| crystal | method | average volume per atom [Å³/atom] |
|---|---|---|
| half-Heusler HfRhBi | LDA | 20.8 |